[r²SCAN+D3(BJ)+SOC] SnBiSe3 (P2_1/m, #11), (010) facet, 6.0 Å film (remark: doubtful: it includes the strain energy of another functional's geometry): surface energy = 0.47 J/m2
[hybrid DFT (HSE06)] Cu6Zn5Al (Cmmm, #65), (010) facet, 18.9 Å film: mean density of states in a window of roughly ±0.2 eV centred on EF = 0.222 states/eV per atom